## SrAgAl3Ga3 (space group P4mm, #99)
DFT-PBEsol results
formation energy: -0.3 eV per atom

## Y2ScAu2 (space group P4/mbm, #127)
BLYP results
remark: doubtful: it includes the strain energy of another functional's geometry
formation energy: -0.8 eV per atom

## Mn4Fe2PtNi3 (space group P4mm)
DFT-r2SCAN results
remark: doubtful: it relaxed to a cell whose proportions differ from the given one's by over 8%
formation energy: -0.1 eV per atom

## Ag3AuIn8 (space group P422, #89)
DFT-PBEsol results
formation energy: -0.1 eV per atom

## MgAg2SiTe3S (space group Cm, #8)
DFT-HSE06 results
remark: doubtful: it includes the strain energy of another functional's geometry
formation energy: -0.4 eV per atom

## ordered BiSbS0.5Te2.5 (space group Cm, #8)
rev-vdW-DF2 results
formation energy: -0.2 eV per atom

## Nb5Ru6Pt (space group Immm, #71)
DFT-HSE06 results
remark: doubtful: it includes the strain energy of another functional's geometry
formation energy: -0.4 eV per atom

## ordered AgGaSe0.75S1.25 (space group P1, #1)
DFT-r2SCAN results
formation energy: -0.6 eV per atom

## AuAg3In (space group R3m, #160)
r2SCAN+SOC results
remark: doubtful: it includes the strain energy of another functional's geometry
formation energy: 0.0 eV per atom

## Ba3In2As2P2 (space group Cm, #8)
SevenNet-0 (machine-learned potential) results
formation energy: -0.8 eV per atom

## RbSe (space group P-62m, #189)
PBEsol+D3(BJ) results
remark: doubtful: it includes the strain energy of another functional's geometry
formation energy: -0.9 eV per atom

## Ca10N4Se3S (space group P1)
DFT-r2SCAN results
formation energy: -1.5 eV per atom

## Sb6Se6Te2S (space group Cm, #8)
rev-vdW-DF2 results
formation energy: -0.2 eV per atom

## Ta2CSeS (space group P2/m, #10)
DFT (LDA) results
remark: doubtful: it includes the strain energy of another functional's geometry
formation energy: -1.0 eV per atom

## ordered In0.8Ga0.2As (space group I-4, #82)
DFT-r2SCAN results
formation energy: -0.4 eV per atom

## Sc5Sb3S (space group P6_3/mcm, #193)
MACE-MPA-0 (machine-learned potential) results
formation energy: -1.1 eV per atom